formula & symmetry & system & method & remark & result & measured \\
\hline
cubic SrCaFeGeO$_6$ & F$\bar{4}$3m & - & PBEsol & - & optical reflectance for 589 nm light 38.12 %; index of refraction n for 589 nm light 1.959; imaginary refractive index (589 nm) 1.977; index of refraction n for 193 nm light 2.085; imaginary refractive index (193 nm) 0.672 & - \\
orthorhombic KNbO$_3$ & Amm2 & +4.5% shear strain between [001] and [100] & HSE06 & doubtful: the cells may differ in a second way, such as a distortion that only some of them made, so their differences needn't come from the stated change & calculated min. direct gap 4.641 eV & - \\
orthorhombic La$_2$CuO$_4$ & Cmce & +1.5% biaxial strain in the (001) plane & PBEsol & - & calculated VBM–CBM gap 0.00 eV & - \\
tetragonal CuNi$_5$Zn$_2$ & I4/mmm & on the lattice of CuNi5Al2 & HSEsol & - & calculated VBM–CBM gap 0.00 eV & - \\
La3YAu4Si4 & C2/m & - & BLYP & doubtful: it includes the strain energy of another functional's geometry & ΔH$_f$ -0.77 eV/atom & - \\
trigonal WMoSSe$_2$Te & P3m1 & +2% biaxial strain in the (0001) plane, other dimensions held & rev-vdW-DF2 & - & strain energy 10.66 meV/atom; average in-plane normal stress (+ tensile, − compressive) 3.961 GPa & - \\
Al7P4Sb3 & R3 & - & PBEsol & - & calculated VBM–CBM gap 1.15 eV & - \\
trigonal LaFeN$_2$ & P3$_1$21 & - & r2SCAN & - & density of states within about 0.4 eV of the Fermi energy 0.555 states/eV per atom; spin polarization around the Fermi energy -25.47 %; largest local magnetic moment (spin contribution) 2.474 μB & - \\
monoclinic CrRu$_2$Rh$_6$ & C2/m & +2.4% biaxial strain in the (001) plane, other dimensions held & r2SCAN+rVV10 & - & density of states within about 0.2 eV of the Fermi energy 1.122 states/eV per atom; strain energy 31.78 meV/atom; average in-plane normal stress (+ tensile, − compressive) 14.71 GPa & - \\
SiSe2 & P-3m1 & on the lattice of SiS2 & HSE06+D3(BJ) & - & calculated min. direct gap 2.089 eV & - \\
cubic BaB$_6$ & Pm$\bar{3}$m & - & r2SCAN & - & cell length a 4.268 Å; D$_{calc}$ 4.318 g/cm³; mean distance to the closest neighbouring atom 1.954 Å & a = 4.289 Å (cubic), density 4.36 g/cm³ (cubic, 289 K) \\
monoclinic Cu$_2$Ti$_3$O$_8$ & C2/m & - & r2SCAN & doubtful & m$_h$* (harmonic average over directions) 2.874 m₀ & - \\
trigonal Ge$_6$SSe$_3$Te$_2$ & P3m1 & - & PBEsol & - & ΔH$_f$ -0.20 eV/atom & - \\
orthorhombic PtPd$_2$Ga & Fmmm & - & r2SCAN & - & volume 14.9 Å³/atom & - \\
orthorhombic NiPd$_3$ & Cmmm & - & EAM (force field) & without LO-TO splitting & top zone-centre optical mode 239 1/cm & - \\
monoclinic RbSbF$_4$ & C2 & - & PBEsol & - & static k value 7.3 & - \\
Pd8TeSe & C2 & +1% biaxial strain in the (001) plane & PET-MAD-S 1.6 (machine-learned potential) & - & volume 16.1 Å³/atom & - \\
monoclinic ZrSn$_3$Se$_8$ & Cm & - & r2SCAN+D3(BJ) & - & average distance from the Se site to its 3 nearest neighbors 2.712 Å & - \\
tetragonal Rh$_5$Au & P4/mmm & on the lattice of Rh5Ni & AM05 & - & density of states within about 0.2 eV of the Fermi energy 1.185 states/eV per atom & - \\
tetragonal Sc$_4$WMn$_5$ & P4/mmm & no spin & r2SCAN & - & volume 14.9 Å³/atom & - \\
orthorhombic W$_5$Co & Cmmm & -2.25% uniaxial strain along [100] & HSE06 & - & density of states within about 0.2 eV of the Fermi energy 0.369 states/eV per atom; spin polarization around the Fermi energy 15.38 %; largest local magnetic moment (spin contribution) 2.067 μB & - \\
tetragonal Al$_2$CS & P$\bar{4}$m2 & - & PBEsol & without LO-TO splitting & top zone-centre optical mode 710 1/cm & - \\
orthorhombic Rb$_4$NaI$_5$ & Immm & - & PBEsol & - & wavenumber of the lowest-lying optical phonon at the Brillouin zone centre (negative if imaginary) -46.04 1/cm & - \\
tetragonal Pb$_3$SnS$_4$ & P4/mmm & P4/mmm order & MACE-MPA-0 (machine-learned potential) & - & volume 26.7 Å³/atom & - \\
tetragonal Ni$_5$Pd & P4/mmm & - & EAM (force field) & - & wavenumber of the lowest-lying optical phonon at the Brillouin zone centre (negative if imaginary) 89.49 1/cm & - \\
orthorhombic ordered SnS0.25Se0.25Te0.5 & Cmmm, no. 65 & - & r2SCAN & - & d$_{max}$ from Sn to its first coordination shell 3.216 Å & - \\
tetragonal Sr$_4$Zr$_3$O$_{10}$ & I4/mmm & +1% uniaxial strain along [110] & HSE06 & - & calculated VBM–CBM gap 4.74 eV & - \\
tetragonal RuCoCuAl & P4mm & - & PBEsol & - & net spin moment 0.40 μB/atom & - \\
tetragonal Ta$_2$Ag$_3$ & I4/mmm & - & r2SCAN & - & D$_{calc}$ 13.15 g/cm³; mean distance to the closest neighbouring atom 2.840 Å; cell length a 2.840 Å; lattice parameter c 21.46 Å; average distance from the Ag site to its 12 nearest neighbors 2.905 Å & - \\
Gd2S3-type Y2O3 & Pnma & -3% uniaxial strain along [010], other dimensions held & PBEsol & - & strain energy 13.54 meV/atom; uniaxial stress (+ tensile, − compressive) -11.51 GPa & - \\
Pt2NiAl3 & R3m & - & rMGGAC & - & density of states within about 0.2 eV of the Fermi energy 0.492 states/eV per atom & - \\
tetragonal Ag$_5$FBr$_4$ & I4/mmm & - & LDA & - & calculated VBM–CBM gap 0.00 eV & - \\